First-principles data

Calculations on the reaction SiHCl2* → SiCl2* + H* (decomposition of an adsorbed fragment; the group's H moves to a surface Si atom that is three or more bonds from its site, and its Si atom bonds to a surface Si atom that is bonded to its site) at neighbouring atoms of two dimers in one row (Si-SiHCl2 and Si-H) on otherwise unpassivated Si(001)-(2×1) (lateral cell area of 2.36 nm²) with r²SCAN+rVV10 (remark: not checked against measurements; the reference surface isn't in its lowest form; the reference surface relaxed to a lower form) yield a reaction energy of -0.74 eV and a reaction energy (to the product, at the best site found) of -0.88 eV. With r²SCAN+rVV10//rev-vdW-DF2, we obtain for the reaction Ta((CH3)3CN)* → Ta* + (CH3)3CN* on Al-terminated Al3Ta(110) precovered with 17.2 Al per nm² (lateral cell area: 1.4 nm²) (remark: this method puts whole depositions too far uphill; the surface itself rearranges; the layer rearranges into a higher form than its reference, and a lower one may exist; an adsorbed state may be short-lived) a reaction energy (each species adsorbed separately) of 0.16 eV. With r²SCAN+rVV10//rev-vdW-DF2, we obtain for the reaction Ni(Me-amd)* → Ni* + Me-amd* on Al-terminated Ni2Al3(10-11) (Me-amd: N,N'-dimethylacetamidinate) (remark: this method puts whole depositions too far uphill) a reaction energy (each species adsorbed separately) of -0.15 eV. With optB88-vdW//rev-vdW-DF2, we obtain for the reaction SiH3Cl* → SiH2Cl* + H* on Si-terminated MnP-type RhSi(011) (axes b < a < c) precovered with 4.4 CH2CHCH2 per nm² (lateral cell area: 1.58 nm²) (remark: not checked against measurements; an adsorbed state may be short-lived; the layer rearranges into a higher form than its reference, and a lower one may exist) a reaction energy (each species adsorbed separately) of -0.50 eV. Calculations on the reaction Al(dmap)(CH3)2* → Al(dmap)(CH3)* + CH3* on Al/Cu-terminated η2-CuAl(001) (axes b < c < a) (dmap: 1-dimethylamino-2-propoxide) with RPBE//rev-vdW-DF2 (remark: this method puts whole depositions too far uphill) yield a reaction energy (each species adsorbed separately) of -0.56 eV. With HSE06-D3(BJ)//r²SCAN+rVV10 with a ωB97M-V cluster correction, we obtain for the reaction O-InMe2* + H2O2 → O-InMe(OMe)* + H2O (oxidant's insertion; following O-H* + InMe3 → O-InMe2* + CH4; the grafted In is bonded to one O and one OH of the surface) on α-cristobalite SiO2(101) with a single-silanol density of 4.9 nm⁻² (lateral cell size 1.63 nm²) (remark: not checked against measurements; other bonds change too) a reaction energy (from the separated reactants to the separated products) of -2.77 eV, a reaction energy (from the separated reactants to the adsorbed products, before desorption) of -3.33 eV and a desorption energy of the gaseous product of 0.56 eV. With optB88-vdW//rev-vdW-DF2, we obtain for the reaction NH* → H* + N* on Al/Cu-terminated θ-CuAl2(101) (remark: not checked against measurements; the surface itself rearranges) a reaction energy (each species adsorbed separately) of -0.08 eV. Calculations on the reaction Zr-O + HBr → Zr-Br + H-O of one molecule with one Zr-O bond in amorphous phase of ZrO2 (site-averaged over 3 representative bonds) with r²SCAN+rVV10 (remark: this method missed its lab check on reaction energies; a learned potential made the glass; the search is unsure in glasses with a metal; many such bonds gave no path; at some sites the attacked bond doesn't fully break; at some sites it includes a lasting rearrangement of the glass) yield a reaction energy (from the free gas and the empty glass, negative if favourable) of 1.83 eV.